Simulation summary

[rev-vdW-DF2] reaction Rh(EtCp)(chd)* → Rh(EtCp)* + chd* on Rh(111) precovered with 7.6 O per nm², 1.57 nm² cell, chd: 1,3-cyclohexadiene (remark: this method missed its lab check on clean surfaces' barriers; the layer rearranges into a lower form than its reference; includes a transfer of charge that depends on the cell, and is probably overstated; the layer has a lower arrangement that the search missed; counts from the reactant's rearranged layer; the top may be too high, as its layer is in a higher form than the reactant's; the search may have missed a lower arrangement of the layer; DFT didn't follow the whole path): activation barrier from the adsorbed reactant = 0.89 eV
[optB88-vdW//rev-vdW-DF2] the reaction POF3* → PF2O* + F* on Pt(111) (remark: the same calculation in rev-vdW-DF2 missed its lab check; the saddle is mainly another motion than the bond's breaking): activation barrier from the adsorbed reactant = 0.74 eV, energy of the transition state relative to the gas-phase reactant = 0.36 eV